Simulation summary

Formula & Case & Functional & Remark & Transition-state destabilisation relative to the clean surface, both energies referenced to the gas (positive = less stable) [eV] \\
\hline
reaction MoH2Cp2* → MoH2(cyclo[CCHCHCHCH])(Cp)* + H* on Si-terminated tetragonal MoSi2(112) precovered with 3.6 N(CH3)2 per nm² & 1.65 nm² cell & rev-vdW-DF2 & this method missed its lab check on clean surfaces' barriers; it binds differently on the clean surface & 0.95 \\
N$_{2}$H$_{4}$* → NH$_{2}$NH* + H* on Ru(0001) with 1.9 chd per nm² & 1.59 nm² cell, chd: 1,3-cyclohexadiene & RPBE//rev-vdW-DF2 & the clean surface's cell may differ in width & 0.45 \\
the reaction SiH3Cl* → SiH2Cl* + H* on Si-terminated CoSi2(111) precovered with 9.9 Cl per nm² & 1.12 nm² cell & rev-vdW-DF2 & this method missed its lab check on clean surfaces' barriers; the layer has a lower arrangement that the search missed; the surface itself rearranges; the layer rearranges into a higher form than its reference, and a lower one may exist; may include a further rebuilding of the surface; DFT didn't follow the whole path; the clean surface's value is doubtful & 1.31 \\
the reaction Sc(N(CH3)2)3* → Sc(N(CH3)2)2* + N(CH3)2* on Al/Sc-terminated Al3Sc(111) precovered with 3.4 CH3CH(CH2)CH3 per nm² & 2.03 nm² cell & RPBE//rev-vdW-DF2 & the saddle has no imaginary mode on a rigid slab; it binds differently on the clean surface & 4.68 \\
reaction Mo(C$_{6}$H$_{6}$)(CO)$_{3}$* → Mo(cyclo[CCHCHCHCHCH])(CO)$_{3}$* + H* on NH-precovered Mo(110), NH density 9.1 nm⁻² & 1.75 nm² cell & RPBE//rev-vdW-DF2 & the barrier may be too high, as the path starts above the reactants' lowest state; counts from the reactant's rearranged layer; the top may be too high, as its layer is in a higher form than the reactant's; it binds differently on the clean surface & 2.51 \\
reaction Ir(MeCp)(cod)* → Ir(cyclo[CCH2CH2CHCHCH2CH2CH])(MeCp)* + H* on Ir(211) precovered with 1.1 (MeCp) per nm² & 1.82 nm² cell, cod: 1,5-cyclooctadiene & rev-vdW-DF2 & this method missed its lab check on clean surfaces' barriers; it binds differently on the clean surface & 0.54 \\
Rh(C$_{2}$H$_{4}$)$_{2}$* → Rh(C$_{2}$H$_{4}$)* + C$_{2}$H$_{4}$* step on a mixed Al/Rh-terminated RhAl(110) slab carrying 4.0 co-adsorbed Al(CH$_{3}$) per nm² & 1.01 nm² cell & r2SCAN+rVV10//rev-vdW-DF2 & the same calculation in rev-vdW-DF2 missed its lab check on clean surfaces' barriers & -0.36 \\
WCl$_{6}$* → WCl$_{5}$* + Cl* on the Si-terminated tetragonal WSi$_{2}$(112) surface with 3.2 N(CH$_{3}$)$_{2}$/nm² preadsorbed & 1.24 nm² cell & rev-vdW-DF2 & this method missed its lab check on clean surfaces' barriers & 0.18 \\